First-principles data

r2SCAN meta-GGA predicts that Mg₁₁Ni₄Ga₉ (space group #65) has a partial DOS of Ni 3d states at E_F per eV and Ni atom of 0.46, a partial DOS of Ga 4s states at E_F per eV and Ga atom of 0.082 and a partial DOS of Ga 4p states at E_F per eV and Ga atom of 0.50.